Calculated properties

According to N12, neutral Ta on the Ti site in trigonal Sr₃TaTi₂O₉ (space group P-3m1) (vs. pure elements, 45 atoms/cell) (remark: doubtful: it includes the strain energy of another functional's geometry) has a formation energy E_f of 1.16 eV.
At the r2SCAN level, a neutral Br vacancy (5-fold site) in Na2SnBr4 (space group Cmmm) (28-atom cell, from the pure elements) shows a formation energy E_f of 3.40 eV.
According to TM, a neutral Rb vacancy in Rb2NaP (space group P63/mmc) (32-atom cell, from the pure elements) (remark: doubtful: it includes the strain energy of another functional's geometry) has a formation energy E_f of 1.03 eV.
At the r2SCAN level, a neutral N vacancy in hexagonal Hf₃N (space group P6₃22) (24-atom simulation cell, Hf-rich chemical potentials) shows a formation energy E_f of 0.18 eV.
At the BEEF-vdW level, a neutral Hf vacancy in trigonal Ba₃Hf₂MnO₉ (space group P-3m1) (vs. pure elements, 30 atoms/cell) (remark: doubtful: it includes the strain energy of another functional's geometry) shows a formation energy E_f of 14.26 eV.
At the r2SCAN level, neutral As on the In site in trigonal InAl₃As₃Sb (space group P3m1) (vs. pure elements, 32 atoms/cell) shows a formation energy E_f of 1.92 eV.
At the PET-MAD-S 1.6 (machine-learned potential) level, a neutral Pt vacancy (site 3 of 4) in tetragonal Zr₂NbPt₉ (space group P4/mmm) (vs. pure elements, 24 atoms/cell) shows a formation energy E_f of 2.19 eV.
At the r2SCAN level, a neutral Sb-on-Al antisite in Ti10Al3Sb3 (space group P-62m) (32-atom cell, from the pure elements) shows a formation energy E_f of -0.57 eV.